r2SCAN with HSE06 band edges predicts that a tellurium-site vacancy (VTe) in Sr₂TeF₂ (I4/mmm, tetragonal) (optimal growth conditions for forming the defect) (remark: further charges may be stable) has a formation energy at the VBM for charge state +2 of -3.29 eV, a formation energy at the VBM for charge state +1 of -1.76 eV and a formation energy at the VBM for charge state 0 of 0.51 eV.